Compound & Symmetry & Case & Method & Remark & Result \\
\hline
Ni$_{2}$SrGe$_{2}$ (1 0 1) surface & I4/mmm, no. 139 & slab thickness = 11.5 Å & r²SCAN & - & average nearest-neighbor distance ⟨d$_{NN}$⟩ 2.452 angstrom; separation of the film's two opposite outermost atomic planes 10.45 angstrom; closest atom–atom distance 2.247 angstrom \\
Magnéli phase Ti$_{8}$O$_{15}$ & - & - & AM05+SOC & - & average DOS within approximately ±0.4 eV of the Fermi level 0.514 states/eV per atom; largest on-site spin moment 0.323 μB; maximum absolute site-resolved orbital moment m$_{orb}$ 0.005 μB \\
Al$_{2}$Sc$_{6}$N & Fm$\bar{3}$m, no. 225 & - & PBEsol & - & incompressibility 83 GPa \\
L12 Co$_{3}$Ta & - & tantalum-site iron, on 1 of 8 sublattice sites & PBEsol & - & average DOS within approximately ±0.4 eV of the Fermi level 1.191 states/eV per atom; spin polarization near the Fermi level 7.00 %; total magnetization of the cell 4.305 μB; largest on-site spin moment 2.535 μB \\
Ta$_{5}$B$_{2}$Si & Fmmm, no. 69 & silicon-site indium, on 1 of 4 sublattice sites & r2SCAN+D3(BJ)-ATM+SOC & - & average DOS within approximately ±0.4 eV of the Fermi level 0.351 states/eV per atom \\
AgCu9 & Cmmm & neutral Cu vacancy (site 3 of 5), 50-atom cell & r2SCAN+SOC & - & average DOS within approximately ±0.4 eV of the Fermi level 0.274 states/eV per atom \\
Sn$_{2}$FeLiO$_{6}$ (0 0 1) surface & C2/c, no. 15 & slab thickness = 11.0 Å & r²SCAN & not the ground state & ionization potential (IP) 6.78 eV \\
AlGa$_{2}$N$_{2}$As (1 0 0) surface & Imm2, no. 44 & slab thickness = 5.1 Å & HSE06 & doubtful: it includes the strain energy of another functional's geometry & surface formation energy 1.15 J/m^2 \\
TaHfVO$_{6}$ (1 0 0) surface & P4$_{2}$nm, no. 102 & slab thickness = 9.5 Å & HSE06 & - & calculated band gap 2.53 eV \\
AlPt$_{2}$Co & P4/mmm, no. 123 & neutral cobalt vacancy, 32-atom supercell, referenced to the pure elements & PBEsol & - & ΔE$_{f}$ 0.66 eV \\
Pt3Al & I4/mcm & Fe substituting for Al, 1 in 8 & N12 & doubtful & total magnetization of the cell 4.673 μB \\
BaSrZn2 & R3m & neutral Ba-on-Sr antisite, 28-atom cell & r2SCAN+SOC & - & average DOS within approximately ±0.4 eV of the Fermi level 0.936 states/eV per atom \\
MnPt3O8 & - & Cr substituting for Pt in a sheet, 1 in 9 & HISS & doubtful & calculated largest E$_{g}$ near the Fermi energy 2.353 eV \\
tetragonal zircon BiVO4 & I41/amd & Co substituting for Bi, 25% Co & PBEsol+DMFT & - & maximum dynamically screened moment of a d shell in the paramagnetic state 3.699 μB; instantaneous d-shell moment (maximum over sites) 3.739 μB \\
Al$_{4}$GaRhSc & P4/mmm, no. 123 & neutral aluminum vacancy, 28-atom supercell & PBEsol & - & average DOS within approximately ±0.4 eV of the Fermi level 0.360 states/eV per atom \\
AuCuSn3 & P-1 & - & vdW-DF-cx & - & average DOS within approximately ±0.2 eV of the Fermi level 0.417 states/eV per atom \\
HgCd$_{2}$Te$_{3}$ & Cc, no. 9 & - & GW (G0W0@r2SCAN) & - & calculated band gap 0.91 eV \\
IrCuK$_{2}$H$_{6}$ & P$\bar{3}$m1, no. 164 & neutral iridium vacancy, 60-atom supercell & HSE06 & - & calculated largest E$_{g}$ near the Fermi energy 2.101 eV; calculated energy separation between the highest filled and lowest empty states 0.000 eV; total magnetization of the cell 1 μB; largest on-site spin moment 0.211 μB \\
LaNiCuSi2 & P4/nmm & (100) surface, 8.2 Å film & HSE06 & - & electron work function 3.87 eV \\
Zn$_{2}$AgAu$_{2}$Sr & P$\bar{3}$m1, no. 164 & - & optB88-vdW & - & average volume per atom 21.2 Å3/atom \\
YbAgGe & P-62m & - & TM & - & average DOS within approximately ±0.4 eV of the Fermi level 0.560 states/eV per atom \\
Ag$_{2}$TeI$_{4}$ (1 0 1) surface & I4/m, no. 87 & slab thickness = 11.0 Å & optB88-vdW & - & ionization potential (IP) 5.70 eV \\
Pd$_{4}$PtRh (0 0 1) surface & C2/m, no. 12 & slab thickness = 8.4 Å & HSE06 & doubtful: it includes the strain energy of another functional's geometry & surface formation energy 1.62 J/m^2 \\
GaIn$_{2}$TeSe$_{2}$ & P3m1, no. 156 & - & PBEsol+D3 & doubtful: it includes the strain energy of another functional's geometry & formation energy -0.42 eV atom⁻¹ \\